Within PET-OMat-S (machine-learned potential), PdCu4Al4Sn (Cm) is found to have a minimum optical phonon frequency ω_min at the Γ point (imaginary modes negative) of 85.76 cm^-1.
Within LDA, ordered WZr0.5Ti0.5N2 (Cmmm) (at a pressure of 2 GPa) is found to have a DOS within ~0.2 eV of EF of 0.490 states/eV per atom.